Formula & Symmetry & Functional & Result \\
\hline
EuHf(SO4)3 & R3c & r2SCAN & field gradient Vzz (Eu) 11.8 ×10²¹ V/m²; field gradient's asymmetry (Eu) 0.00; quadrupole coupling size (Eu) 258 MHz; highest NQR line (Eu) 77.3 MHz; field gradient Vzz (Hf) -2.70 ×10²¹ V/m²; field gradient's asymmetry (Hf) 0.00 \\
CaZrPd6 & P4/mmm & r2SCAN & interband ε2 (0.5 eV) 21; interband ε2 (0.75 eV) 8.0; interband ε2 (1 eV) 10; interband ε2 (1.25 eV) 11; interband ε2 (1.5 eV) 9.4; interband ε2 (2 eV) 31 \\
K2HoNpO6 & Fm-3m & r2SCAN & formation energy -2.89 eV per atom \\
ScCuAs2 & I4/mmm & r2SCAN & nearest neighbours (Cu–As) 2.49 Å; nearest neighbours (As–As) 2.65 Å; nearest neighbours (Sc–As) 2.81 Å \\